Computed values

Mn2Au3Al (P4mm), (110) surface, 4.8 Å film; optB88-vdW (remark: doubtful); density of states within about 0.2 eV of the Fermi energy 0.469 states/eV per atom; spin polarization P close to the Fermi level -25.59 %
Si2Ta2Ti (P4/mbm); r2SCAN+SOC; density of states within about 0.2 eV of the Fermi energy 0.249 states/eV per atom
Ir3Rh (I4/mmm); r2SCAN+rVV10; density of states within about 0.2 eV of the Fermi energy 0.956 states/eV per atom
Ti4In (Immm), (010) surface, 5.8 Å film; r2SCAN+SOC; density of states within about 0.2 eV of the Fermi energy 1.624 states/eV per atom
Ag2Pt (P-3m1), (10-11) surface plane, 6.9 Å thick film; DFT (LDA); density of states within about 0.2 eV of the Fermi energy 0.465 states/eV per atom
Mg2Ge (magnesium germanide) (P-62m), (10-10) surface plane, 18.5 Å thick film; DFT-HSE06; density of states within about 0.2 eV of the Fermi energy 0.144 states/eV per atom
La5P4Sb (C2/m), (1 0 0) surface plane, 18.6 Å thick film; DFT-r2SCAN; density of states within about 0.2 eV of the Fermi energy 0.147 states/eV per atom
GaPt2Sc2, (100) surface slab, around 8 Å in thickness, indices relative to the ordered structure's axes, outermost Ga exchanged for Sn; DFT-HSE06; density of states within about 0.2 eV of the Fermi energy 0.425 states/eV per atom
CaPt2In (P63/mmc); DFT-PBEsol; density of states within about 0.2 eV of the Fermi energy 0.406 states/eV per atom; Voigt–Reuss–Hill shear modulus 39.15 GPa; Young's modulus (Voigt–Reuss–Hill average) 104.8 GPa; elastic stiffness coefficient c11 175.2 GPa; elastic stiffness coefficient c12 106.7 GPa; elastic stiffness coefficient c13 68.96 GPa
CoGeZr2 (P21/m), (1 1 0) surface plane, 9.0 Å thick film; HISS; density of states within about 0.2 eV of the Fermi energy 0.472 states/eV per atom
MgSr5 (P-62m), (10-10) surface plane, 6.1 Å thick film; TM (remark: doubtful); density of states within about 0.2 eV of the Fermi energy 1.437 states/eV per atom
Ta5W (Cmmm), (0 1 0) surface plane, 13.9 Å thick film; DFT-r2SCAN; density of states within about 0.2 eV of the Fermi energy 1.183 states/eV per atom
AgAu2Nb (P4/mmm); DFT-r2SCAN; density of states within about 0.2 eV of the Fermi energy 0.567 states/eV per atom; average Fermi velocity 6.027 10⁵ m/s
Al5Ni2Zr (I4/mmm), (1 0 0) surface plane, 8.0 Å thick film; r2SCAN+SOC; density of states within about 0.2 eV of the Fermi energy 0.463 states/eV per atom
Pt2Cu3 (P42/m), (110) surface, 8.2 Å film; optPBE-vdW; density of states within about 0.2 eV of the Fermi energy 0.621 states/eV per atom
LaScSe2 (R-3m); HSE12s; density of states within about 0.2 eV of the Fermi energy 0.448 states/eV per atom; average Fermi velocity 6.528 10⁵ m/s